Simulation summary

copper cadmium titanium oxide (Cu₃CdTi₄O₁₂) in Im3̄, no. 204
functional: r²SCAN+U
copper 3d occupation number per atom: 9.2
barycentre of the filled part of the Cu 3d band referenced to the valence band edge Ev: -3.38 eV
cadmium 4d occupation number per atom: 10
barycentre of the filled part of the Cd 4d band referenced to the valence band edge Ev: -7.29 eV
titanium 3d occupation number per atom: 1.9
barycentre of the filled part of the Ti 3d band referenced to the valence band edge Ev: -3.64 eV

calcium indium gallium selenide (Ca₂InGaSe₅) in Cmc2₁, no. 36
functional: r²SCAN+rVV10
selenium 4p occupation number per atom: 4.9
barycentre of the filled part of the Se 4p band referenced to the valence band edge Ev: -1.97 eV

sodium calcium aluminum hydride (NaCaAlH₆) in F4̄3m, no. 216
functional: r²SCAN
aluminum 3p occupation number per atom: 2.4
barycentre of the filled part of the Al 3p band referenced to the valence band edge Ev: -3.73 eV
hydrogen 1s occupation number per atom: 1.4
barycentre of the filled part of the H 1s band referenced to the valence band edge Ev: -2.91 eV

Br₂NbS₂ in C2/m, no. 12
functional: r²SCAN+rVV10
niobium 4d occupation number per atom: 3.9
sulfur 3p occupation number per atom: 4.1
barycentre of the filled part of the S 3p band referenced to the valence band edge Ev: -4.09 eV
bromine 4p occupation number per atom: 5.3
barycentre of the filled part of the Br 4p band referenced to the valence band edge Ev: -2.84 eV